DFT results

CuFeTeSe (space group I2_12_12_1) | r²SCAN | atomic volume: 23.6 Å3/atom